DFT results

ωB97M-V/C-PCM//B3LYP-D4 with no outer waters predicts that the displacement of 3 H2O from [Ge(H2O)4]²⁺(aq) by C4H4O6²⁻(aq) to form [Ge(C4H4O6)(H2O)](aq) (ligand, in any protonation state: L-tartrate) (remark: the same calculation in ωB97M-V/SMD missed its lab check) has a log10 of the binding constant at 25 °C of 37.6. DD-r2SCAN predicts that a vacancy of Zr in ZrSiO4 (I41/amd) (net spin 2 μB at charge +2 and 1 μB at charge +1) (remark: such values missed their lab check) has a relaxation energy (charge +2, from the geometry of charge +1) of 1.35 eV, a Huang Rhys factor (charge +2, from the geometry of charge +1) of 30, an effective phonon energy (charge +2, along the +2/+1 configuration coordinate) of 39 meV, a relaxation energy (charge +1, from the geometry of charge +2) of 1.49 eV, a Huang Rhys factor (charge +1, from the geometry of charge +2) of 30 and an effective phonon energy (charge +1, along the +2/+1 configuration coordinate) of 45 meV.